First-principles data

atomic chlorine adsorbed as a layer on Mo(111), A = 1.2 nm² by rev-vdW-DF2 => adlayer formation energy per adsorbate at 0.8/nm², with gas-phase Cl₂ as the reference state -2.99 eV, adlayer formation energy per adsorbate at 3.3/nm², with gas-phase Cl₂ as the reference state -3.07 eV, adlayer formation energy per adsorbate at 5.8/nm², with gas-phase Cl₂ as the reference state -3.10 eV, adlayer formation energy per adsorbate at 6.7/nm², with gas-phase Cl₂ as the reference state -3.04 eV, adlayer formation energy per adsorbate at 7.5/nm², with gas-phase Cl₂ as the reference state -2.93 eV, adlayer formation energy per adsorbate at 9.2/nm², with gas-phase Cl₂ as the reference state -2.66 eV